Calculated properties

When platinum cluster containing 5 atoms, supported on cobalt(0001) (minimum-energy configuration found, non-reacted with the surface) is calculated with RPBE (remark: the same calculation in r2SCAN+rVV10 missed its lab check; a larger cell may hold a lower, longer shape), the binding energy per atom against isolated adatoms (positive if bound) is 0.28 eV, the energy to detach one atom as an isolated adatom is 0.40 eV, the energy per atom relative to the bulk metal is 0.16 eV, the binding energy per atom against free atoms (positive if bound) is 4.67 eV and the energy to split into adsorbed clusters of 3 and 2 atoms is 0.38 eV.
We ran ωB97M-V/C-PCM//B3LYP-D4 with no outer waters on the aqueous-phase ligand substitution [Ca(H₂O)₉]²⁺ + H₃SiO₄⁻ → [Ca(H₃SiO₄)(H₂O)₆]⁺ + 3 H₂O (ligand, in any protonation state: silicate) (remark: the same calculation in ωB97M-V/SMD missed its lab check) and found that its log10 of the binding constant at 25 °C is 12.1.